Formula, System, Method, Remark, "kL (T = 300 K, boundary scattering length 20 nm) [W/mK]", "kL (T = 300 K, boundary scattering length 100 nm) [W/mK]", "kL (T = 300 K, boundary scattering length 1000 nm) [W/mK]"
silicon, "W(i) center, neutral defects at 1e20 cm⁻³", HSE06 (partly with r²SCAN force constants) + T-matrix and Boltzmann transport, "the same calculation in r2SCAN missed its lab check; from a small supercell, whose images affect the defect strongly", 10.9, 17.7, 24.5